Calculated properties

According to r2SCAN + Boltzmann transport with a constant mean free path, In₉KNi₂ (space group No. 191) (at the r2SCAN equilibrium geometry) (remark: not checked against measurements) has a transverse orbital magnetoresistance Δρ/ρ at Bλ = 100 T nm (averaged over three axes) of 3.0 %, a transverse orbital magnetoresistance Δρ/ρ at Bλ = 1000 T nm (averaged over three axes) of 69 %, a longitudinal Lorentz-force magnetoresistance Δρ/ρ_0 (three-axis mean, B × mean free path = 100 T nm) of 1.3 % and a longitudinal Lorentz-force magnetoresistance Δρ/ρ_0 (three-axis mean, B × mean free path = 1000 T nm) of 21 %.

At the r²SCAN level, a Zn atom (bonded to 4 O; 3.66 Å from the defect) at interstitial H (charge -1; as a hydroxyl; nearest metals Ga at 2.4 Å, In at 2.6 Å, In at 2.7 Å, Zn at 3.3 Å and In at 3.6 Å) in amorphous mixed oxide of indium, gallium and zinc in the atomic proportions 3:1:2 (remark: not checked against measurements; a learned potential made the glass; it may ionize in a larger cell; metals trap two of the electrons, and in HSE06 such forms are almost never as stable as charge +1; without the cell's charged background, about 0.2 eV higher per unit of positive charge; with the core hole its sign may differ) shows an initial-state Zn 1s core-level binding energy shift relative to the Zn average in the defect-free film of -0.01 eV and an initial-state Zn 1s core-level shift (CLS) from the same atom's binding energy in the pristine structure of -0.12 eV.

According to ωB97X-D3(BJ), gaseous SnFI2⁺ (singlet, cation of: fluorodiiodotin) has a R_Sn–F of 1.873 Å, a Sn–I distance (center to ligand) of 2.529 Å, a F-Sn-I bond angle of 113 degrees and an I–Sn–I valence angle of 133 degrees.

According to HISS, O-site N complexed with added H near the boundary between amorphous Al₂O₃ and the (001) face of bixbyite In₂O₃ (depth into In₂O₃ (bixbyite) from interface 1: 2.5 Å) (remark: one site in one model; a metastable level in HSE06; the passivant doesn't stay bonded at the defect; its depth differs with its charge; the same calculation in HSE06 missed its lab check) has a (+2/+1) charge-transition level measured from the valence-band top of bixbyite In₂O₃ of 0.82 eV.

At the r²SCAN level, the Clᵢ defect in AlSc (space group No. 221) (Cl absorbed from Cl₂ gas into its preferred site, coordinated to 2 Al and 4 Sc) (remark: not checked against measurements) shows a dissolution energy neglecting zero-point vibrations of 0.85 eV and an E_sol (with ZPE) of 0.89 eV.

At the HSE06 level, C-alloyed polar Pca2₁ Hf₀.₅Zr₀.₅O₂ with C on 3.12% of cation sites (zero external stress, one Zr₁₆Hf₁₅CO₆₄ SQS supercell, one domain, index 1 for the long axis and 3 for the polar axis, pointing along P relative to fluorite) (remark: not checked against measurements) shows an elastic constant C11 of 344 GPa, an elastic constant C22 of 387 GPa, an elastic constant C33 of 391 GPa, an elastic constant C23 of 127 GPa, an elastic constant C13 of 101 GPa and an elastic constant C12 of 129 GPa.

According to optB88-vdW//r2SCAN+rVV10, the reaction AcOH → OAc* + H* (by O-H scission; AcOH = acetic acid) on amorphous Ta2O5 with 4.7 OH per nm² (1.27 nm² cell) (remark: r2SCAN+rVV10 missed its lab check on barriers; one patch of a glass that a learned potential made; the slab has a lower form) has an activation energy E_a referenced to the adsorbed state of 0.37 eV and an apparent activation energy relative to the separated reactants of -1.22 eV.

At the PBEsol level, a single Ir adatom on Ir(111) with 25% of the surface-layer atoms replaced by Ru (remark: not checked against measurements; the added element's arrangement is assumed) shows an E_a for hopping along the fast-diffusion direction of 0.478 eV.

At the PBEsol ΔSCF on r2SCAN+rVV10 geometries level, a surface Ru atom (bonded to 9 Ru, and to C of the adsorbate; level with the adsorbate-free surface's top heavy atom) beside the adsorbed product of the step aniline → NHPh* + H* (aniline dissociates at a bond to H) on Ru(0001) (clean surface) (surface coverage 0.99 nm⁻²) (remark: its lab check passed, but had no case like this; the product may have lower forms) shows a Ru 3d5/2 BE (vs. E_F, one-point calibration to experiment) of 279.77 eV and a ΔE_B(Ru 3d5/2) relative to the substrate line of -0.22 eV.

According to r2SCAN on HSE06 geometries, the V_Al-Si_Al associate in sapphire (aluminium oxide) (charge 0, spin 1, about C1 symmetry, nucleus: O with 3 Al at 1.77 to 1.85 Å, 3.11 Å from the atom with the most spin) (remark: the sign means little, as η is near 1) has an oxygen-17 quadrupole coupling constant (QCC) of -0.96 MHz.

According to PBE0-D3(BJ)//ωB97X-D3(BJ), the gas-phase formation of Rh(CH₃O)(PF₃)₂ and HCl from RhCl(PF₃)₂ and CH₃OH by protonolysis (remark: the same calculation in ωB97M-V missed its lab check on transition metals' reaction enthalpies) has a ΔH_rxn at 298 K of 62.5 kJ/mol.

At the LAK with a full core hole on r2SCAN geometries level, an O atom (neighbours Ga at 1.81 Å (which has 4 O), Ga at 1.86 Å (4 O), In at 2.23 Å (6 O); 2.62 Å from the defect) at an O vacancy (charge +2; the missing O was bonded to 1 In, 1 Ga and 2 Zn; nearest metals Zn at 1.9 Å, Ga at 2.1 Å, Zn at 2.5 Å, In at 3.0 Å and Ga at 3.1 Å) in amorphous InGaZnO₄ (a-InGaZnO₄) (remark: such values missed their lab check; a learned potential made the glass) shows a change in oxygen K-edge X-ray absorption onset energy from that of the same atom without the defect of 0.15 eV and a defect-induced shift of the same atom's O K-edge absorption centroid of 0.10 eV.

According to r2SCAN on HSE06 geometries, the Feᵢ-Zn_Si associate in diamond cubic elemental silicon (space group No. 227) (charge 0, spin 2, about Cs symmetry, nucleus: Si with 4 Si at 2.34 to 2.36 Å, 4.81 Å from the atom with the most spin, mean of 2 alike) has a spin-up minus spin-down electron count in the atom's Voronoi cell of 0.041 electrons.

At the PBEsol level, randomly distributed N interstitials in W (wolfram) (space group No. 229) (N_defects/N_sites = 3.0/100) shows a typical N–N NN distance of 4.43 Å, a typical separation of N from its nearest W neighbour of 1.93 Å and a typical W–W NN distance of 2.70 Å.

According to RPBE + transition-state theory with a kT/h prefactor, a near-interface C dangling bond with three Si back-bonds at SiO₂/4H-SiC(11̄00) (0.2 Å into the 4H-SiC from interface 1, total charge 0, reaction: C• + H2 → C-H + H) (remark: one path at one site in one model; the same calculation in HSE06 missed its lab check) has a log10 of the ZPE-corrected forward rate constant in s⁻¹ at 125 °C of 6.2, a log10 of the ZPE-corrected forward rate constant in s⁻¹ at 400 °C of 9.2, a log10 of the backward rate constant in s⁻¹, including ZPE correction, at 125 °C of 8.2 and a log10 of the backward rate constant in s⁻¹, including ZPE correction, at 400 °C of 10.3.

At the r²SCAN level, an O atom (bonded to 1 Ga and 2 Zn; 3.31 Å from the defect) at an O vacancy holding one H (charge -1; as H on metal; the missing O was bonded to 1 Ga and 3 Zn; nearest metals Zn at 1.4 Å, Zn at 1.4 Å, Zn at 1.6 Å, Zn at 3.4 Å and Zn at 3.4 Å) in amorphous mixed oxide of indium, gallium and zinc in the atomic proportions 1:3:6 (remark: such values missed their lab check; a learned potential made the glass; metals trap two of the electrons, and in HSE06 such forms are almost never as stable as charge +1) shows a ¹⁷O NMR quadrupolar coupling parameter C_Q of 5.32 MHz and an EFG asymmetry parameter η of 0.40.

At the HSE06 level, Se on O's site in monoclinic HfO2 (space group P21/c) (in its lowest form at each charge) (remark: not checked against measurements) shows a formation energy relative to the unstrained crystal at -1.5% hydrostatic volume strain, charge +2, Fermi energy at the valence band edge of 175 meV, a formation energy relative to the unstrained crystal at +1.5% hydrostatic volume strain, charge +2, Fermi energy at the valence band edge of -208 meV, a ΔE_form (-2% biaxial strain, (001) plane, q = +2, E_F at VBM) of 433 meV, a ΔE_form (+2% biaxial strain, (001) plane, q = +2, E_F at VBM) of -530 meV, a ΔE_f (q = +2, E_F = E_VBM) at -1% strain under uniaxial stress along [100] of 32 meV and a ΔE_f (q = +2, E_F = E_VBM) at +1% strain under uniaxial stress along [100] of -42 meV.

According to TASK on r2SCAN geometries, Ga-substituted Si₃Ge (P-4m2, 12.5% of the Ge sublattice, dopant concentration 1.5×10²¹ cm⁻³) (ordered alloy, periodically repeated neutral dopants, lattice constants fixed at the undoped r2SCAN values, no SOC) (remark: not checked against measurements) has an energy of the conduction valley at 0.33 of the way from Γ to Z relative to the band edge (undoped host) of 0.254 eV and a change on doping in the energy of the conduction valley at 0.33 of the way from Γ to Z relative to the band edge of -0.028 eV.

At the HSE06-D3(BJ)//r2SCAN+rVV10 level, the reaction O-H* + (O)2Sn(NMe2)2* → (O)3Sn(NMe2)* + HNMe2 (later ligand exchange; following O-H* + Sn(NMe2)4 → O-Sn(NMe2)3* + HNMe2 and then O-H* + O-Sn(NMe2)3* → (O)2Sn(NMe2)2* + HNMe2; the grafted Sn is bonded to two O of the surface) on amorphous SiO2 with 4.1 OH per nm² (1.45 nm² cell) (remark: r2SCAN+rVV10 missed its lab check on barriers; may be largely strain; one patch of a glass that a learned potential made) shows a barrier height of 0.38 eV, a barrier for the back reaction of the adsorbed products of 1.12 eV and an effective energy barrier including the desorption step (largest climb from any state to any later state) of 1.40 eV.

At the ωB97M-V//ωB97X-D3(BJ) level, the gas-phase dissociative electron attachment e⁻ + Ru(dmpd)2 → Ru(dmpd)⁻ + dmpd (dmpd: 2,4-dimethylpentadienyl) (remark: not checked against measurements) shows a thermochemical threshold at 0 K of 4.25 eV.

According to HISS, O interstitial in 4:1:1 (In:Ga:Zn) amorphous In-Ga-Zn oxide (at a site where it rests at charge 0 as a peroxide ion, with O bonded to In at 2.12 Å, Ga at 2.18 Å, and O bonded to Zn at 1.97 Å, In at 2.12 Å, Fermi level at the conduction band minimum, against ½O2) (remark: a learned potential made the glass; not checked against measurements, and a related check on crystals missed; a single hole may be bound too weakly; one site in one model; includes a lasting rearrangement of the glass; a lower form of another sort isn't counted) has a ΔE_f (charge -1) of -0.45 eV.

According to r²SCAN, wurtzite-structure AlN with 16.7% of its cation sites occupied by In ((0001) thin film, in-plane biaxial strain -2%, one Al₄₀In₈N₄₈ quasirandom supercell, homogeneous ferroelectric switching along the path through the planar h-BN-like configuration) (remark: the same calculation in r2SCAN+rVV10 missed its lab check; real films switch at far lower fields) has an ideal coercive field from the steepest point of the switching energy profile, forward of 52.9 MV/cm and an intrinsic coercive field from the maximum slope of the switching path, backward of 52.9 MV/cm.

According to ωB97X-D3(BJ), gaseous PtOF⁻ (triplet, anion of: fluorooxoplatinum) has a harmonic vibrational frequency of mode 1 of 4 (ascending order) of 190 cm^-1, a harmonic vibrational frequency of mode 2 of 4 (ascending order) of 191 cm^-1, a harmonic vibrational frequency of mode 3 of 4 (ascending order) of 538 cm^-1 and a harmonic vibrational frequency of mode 4 of 4 (ascending order) of 889 cm^-1.

At the LC-ωPBE-D3(BJ)/SMD//B3LYP-D4 level, Zr(OH)₃-OZr(OH)₃ + NH₂OH(aq) (Zr–O cleavage, attack via the etchant's O, ZrO₂ cluster model) (explicit solvation by 3 extra H2O, etchant conc. 1 M, alternate mechanism to the lowest found, via initial addition of the new ligand to the metal) (remark: this method missed its lab check; the metal has fewer neighbors than in many solids, so may react far more easily than its film; the metal may hold too few waters; ωB97M-V's barriers on metals are below measured ones; forms with a further bridge, which can be much lower, were left out) shows a Δ‡G at 25 °C (greatest increase from the reactants or any preceding local minimum) of 72.8 kJ/mol.